| Compound | Symmetry | System | Functional | Remark | Result |
|---|---|---|---|---|---|
| thortveitite-type Ca2As2O7 | - | Ge_{As} defect, 1 out of 6 | DFT (r2SCAN) | doubtful: two programs disagree under PBEsol | substitution energy 1.17 eV |
| SnPS3 | - | Tl_{Sn} defect in a sheet, 25% Tl-doped | hybrid DFT (HSE06) | doubtful | electron affinity 5.29 eV |
| tetragonal NiTiHf2 | P4/mmm | - | r2SCAN+rVV10 | - | formation energy -0.18 eV per atom |
| tetragonal WTa3 | P4/mmm | - | DFT (PBEsol) | - | density of states within about 0.4 eV of the Fermi level 1.063 states/eV per atom |
| tetragonal W5GeSi9 | I4mm | Nb_{W} defect (site 1 of 5), 20% Nb-doped | rev-vdW-DF2 | - | density of states within about 0.4 eV of the Fermi level 0.194 states/eV per atom |
| tetragonal InZn2Ca2 | P4/mbm | Ag_{In} defect, 1 out of 6 | DFT (r2SCAN) | doubtful | substitution energy 0.78 eV |
| monoclinic SnPbSeTe | P2/m | S_{Te} defect (next to 2 Pb and 4 Sn), 25% S-doped | hybrid DFT (HSE06) | - | computed gap between filled and empty levels 0.086 eV |
| monoclinic Cu9YCa2 | C2/m | neutral Vac_{Cu} defect (site 2 of 3), periodic cell with 36 atoms | DFT (r2SCAN) | - | density of states within about 0.4 eV of the Fermi level 0.503 states/eV per atom |
| rhombohedral NbS2 | R-3m | isolated sheet, 4 monolayers | r2SCAN+rVV10 | - | work function 5.44 eV |
| trigonal ZnPd6La2 | P-3m1 | - | PET-OMAD-S (machine-learned potential) | - | shear modulus (Hill average) 30.01 GPa; Young's modulus (Hill average) 82.24 GPa; elastic constant C11 175.4 GPa; elastic constant C12 73.52 GPa; elastic constant C13 78.74 GPa; elastic constant C33 141.3 GPa |
| monoclinic Cu2Au5 | C2/c | (110) face, 8.9 Å thick | r2SCAN+SOC | doubtful: it includes the strain energy of another functional's geometry | surface energy 1.09 J/m² |
| cubic CoMnVSi | F-43m | (110) face, 4.0 Å thick | PET-OMat-S (machine-learned potential) | - | surface energy 2.19 J/m² |
| TiSiO4 | P63mc | (10-10) surface, 4.8 Å film | DFT (r2SCAN) | - | electron affinity 5.31 eV |
| LaPdIn2 | Cmcm | (001) surface, 14.9 Å film | DFT (r2SCAN) | - | work function 3.93 eV |
| rhombohedral ZrBi3Ag3S8 | R-3m | - | DFT (r2SCAN) | - | volume 23.2 Å³ per atom |
| tetragonal Al5Cu4Ni | P4/mmm | (110) face, 8.3 Å thick | DFT (LDA) | - | density of states within about 0.2 eV of the Fermi level 0.285 states/eV per atom |